| crystal | space group | system | theory | result |
|---|---|---|---|---|
| LaHfNbN₃ | P2₁/m, #11 | - | HSE | N(E) within ~0.4 eV of E_F 0.250 states/eV per atom |
| LaGe₃ | R3̄m, #166 | Si_Ge (12-fold site), 11.1% Si substitution | r2SCAN+D3(BJ) | N(E) within ~0.4 eV of E_F 0.390 states/eV per atom |
| CuCo₃Ni₂S₈ | R3m, #160 | neutral Cu_Co, 28-atom simulation cell | r²SCAN | N(E) within ~0.4 eV of E_F 0.490 states/eV per atom |
| NbPd₁₄Au | P4/mmm, #123 | neutral V_Pd (site 1 of 5), 32-atom simulation cell | r²SCAN | N(E) within ~0.4 eV of E_F 1.036 states/eV per atom |
| Mg₃RhPt₂ | P3̄m1, #164 | neutral V_Pt (site 2 of 3), 48-atom simulation cell | BLYP | N(E) within ~0.4 eV of E_F 0.274 states/eV per atom |
| ZrWN2 | P-6m2 | O substituting for N (next to 2 W and 3 Zr), 1 in 16 | HISS | N(E) within ~0.4 eV of E_F 0.285 states/eV per atom |
| PdNi₃B₂ | Fmm2, #42 | - | r2SCAN+rVV10 | N(E) within ~0.4 eV of E_F 0.560 states/eV per atom |
| Ti₃Ru₄Al | Pmmm, #47 | - | GGA-PBEsol | N(E) within ~0.4 eV of E_F 0.418 states/eV per atom; G_H 112.4 GPa; Young's modulus (Voigt–Reuss–Hill average) 290.4 GPa; Poisson's ratio (Voigt–Reuss–Hill average) 0.291; longitudinal wave velocity of the polycrystalline aggregate 6.667 km s⁻¹; polycrystalline transverse sound velocity 3.617 km s⁻¹ |